Calculated properties

crystal & space group & theory & bulk modulus B$_{0}$ [GPa] \\
\hline
ordered Hf$_{0.5}$Zr$_{0.5}$N & P4/mmm, no. 123 & PBEsol & 277 \\